At the r2SCANh level, LiCu7Mo3O16(ClO4) in Pm shows a cell volume per atom of 13.0 Å³ per atom.

According to r2SCAN+rVV10, LaMgBi intermetallic in No. 129 has a net spin moment of 0.00 μB/atom.

According to r2SCAN+rVV10, Mg5Bi2Te2 in P42/nmc has a crystal density of 4.58 g/cm3, an energy relative to the most stable decomposition products of 24 meV per atom and a cohesive energy per atom of 2.74 eV/atom.

At the r2SCAN+rVV10 level, lead titanium tin oxide (Pb3Ti2SnO12) in No. 2 shows a B_0 of 170 GPa.

At the r2SCAN level, cuprite (dicopper oxide) shows a net spin moment of 0.00 μB/atom.

According to HSE06, ZnGe2S3 in Imm2 has a theoretical energy band gap of 2.37 eV.

According to r2SCAN, Ru2Nb3O10 in Pna21 has a theoretical energy band gap of 0.00 eV.

According to r2SCAN, NaLiRh5CuAu4In20 (1 0 0) in No. 8 has a r2SCAN E_ads(CO2, molecular) of -0.16 eV.

At the r2SCAN level, CuTiTeO6 in No. 5 shows a net spin moment of 0.00 μB/atom.

According to r2SCAN+rVV10, Ca4Pb4Mg4W3TeO24 in No. 1 has a ΔH_f of -2.48 eV/atom.

At the r2SCAN level, Si4BC4P (01-15) in No. 160 (remark: may be polar) shows a surface formation energy of 3.13 J m-2.

According to r2SCAN+rVV10, hafnium selenide (HfSe) in No. 109 has a crystal density of 11.16 g/cm3, a cohesive energy per atom of 6.04 eV/atom and a N(E_F) of 0.012 per eV per atom.